A surface Ti atom (bonded to 8 Si, and to F of the adsorbate; 0.1 Å above the adsorbate-free surface's top heavy atom; one of 2 alike) beside intact adsorbed BF3 on pristine C54 TiSi₂(001) (at a coverage of 0.64/nm²) was studied in RPBE ΔSCF on r2SCAN+rVV10 geometries (remark: its lab check passed, but had no case like this; the thin slab distorts; the surface is metastable, as it has a lower form; its calibration, in a metal, may not carry over), where its Ti 2p3/2 core-level binding energy relative to E_F (calibrated against one experimental peak) equals 454.11 eV. A surface Ti atom (bonded to H and 5 N; 0.1 Å below the adsorbate-free surface's top heavy atom) beside intact adsorbed SiH(NMe2)3 on clean TiN(100) surface (at a coverage of 0.86/nm²) was studied in r2SCAN ΔSCF on r2SCAN+rVV10 geometries (remark: its lab check passed, but had no case like this; its calibration, in a metal, may not carry over), where its Ti 2p3/2 core-level binding energy relative to E_F (calibrated against one experimental peak) equals 454.76 eV.